r2SCAN+rVV10 run on CaMg2N2 (0001)/CaPtO3 (001) junction finished: shortest interatomic distance across the interface = 1.92 Å